compound & space group & system & functional & remark & result \\
\hline
monoclinic ZrO2 & P21/c, monoclinic & S atom occupying an O lattice site, site 4e at 0.43 0.17 0.66 & DD-RSH-CAM & further charges may be stable & charge-state transition level (+4/+2) referenced to the VBM 2.27 eV; charge-state transition level (+4/+2) under the CBM 3.90 eV; charge-state transition level (+2/0) referenced to the VBM 2.70 eV; charge-state transition level (+2/0) under the CBM 3.46 eV; charge-state transition level (0/-2) referenced to the VBM 5.83 eV; charge-state transition level (0/-2) under the CBM 0.33 eV \\
monoclinic Co3 Si5 Y2(110) surface & C2/c, monoclinic & terminated by Y over Si & DFT (r2SCAN) & - & E_vac − EF 3.4 eV \\
triclinic C6H8Ag2N4O6S(11-1) surface & P-1, triclinic & terminated by H (out of AgCHO) over HO (out of HO2), half a layer of H, CNO, half a layer of H, O (out of HO2), AgH, CH2N2SO, C, AgCO (out of AgCHO) and H, from the bulk band edges & r2SCAN+rVV10 & - & EA 4.2 eV \\
Bi2Al4O9 & Pbam & neutral Al vacancy, site 4e at 0 0 0.26, Al-rich & DFT (r2SCAN) & - & ΔEf without atomic relaxation 14.21 eV; change in total magnetization 1 μB \\
cubic BN & - & C atom occupying a N lattice site paired with a B monovacancy & PBE0 & C_N–v_B(-3) may not be converged; C_N–v_B can rearrange into a lower defect & charge-state transition level (-2/-3) referenced to the VBM 4.69 eV \\
InGaZnO4 & P2/m & Si on Ga's site next to a vacancy of In, an ordered alloy & PBE0 & Si_Ga–v_In can rearrange into a lower defect & pairing energy for Si_Ga⁺¹ + V_In⁻² -> (Si_Ga–V_In)⁻¹ (positive = bound) 0.80 eV; pairing energy for Si_Ga⁺¹ + V_In⁻³ -> (Si_Ga–V_In)⁻² (positive = bound) 1.03 eV \\
tetragonal ordered Ge0.75Si0.25(001) surface & P-4m2, tetragonal & terminated by Ge over Ge and Si, from the bulk band edges & DFT (r2SCAN) & - & EA 4.1 eV \\
infinite-layer CaCuO2(112) surface & - & terminated by half a layer of O over CaCu, from the bulk band edges & DFT (r2SCAN) & - & VBM depth below vacuum 4.6 eV \\